Calculations on the reaction Hf(CF3COO)4* + 4 H* (on O) → Hf vacancy holding 4 H + Hf(CF3COO)4(g) at a top Hf atom (originally bonded to 6 O) on bare monoclinic HfO2(-111) (1.31 nm² cell) with r2SCAN+rVV10 (remark: not checked against measurements; a state may be metastable) yield a desorption energy of the volatile etch product of 6.79 eV.

Calculations on an O atom (bonded to 4 Zn at 1.98 to 2.05 Å) in amorphous multicomponent oxide with In, Ga and Zn cations in a mole ratio of 1:1:4 (defect-free quenched configuration #4) with r2SCAN meta-GGA (remark: such values missed their lab check; a learned potential made the glass) yield a C_Q(¹⁷O) of 2.06 MHz and an asymmetry parameter of the nuclear quadrupole interaction of 0.51.

With ωB97M-V//r2SCAN+rVV10, we obtain for the reaction Mn* + 2 Cl* + 2 pyridine(g) → Mn vacancy + MnCl2(py)2(g) (py = pyridine) at a top Mn atom (originally bonded to 5 Cl) on MnCl2(10-14) surface (1.58 nm² supercell) (remark: not checked against measurements) a ΔE_rxn per atom removed (overall reaction) of 0.69 eV.

With r2SCAN with HSE06 band edges, we obtain for the point defect C_Si in FeSi-type RuSi (remark: this method missed its lab check) a single stable charge state of the dopant of 0.00 e.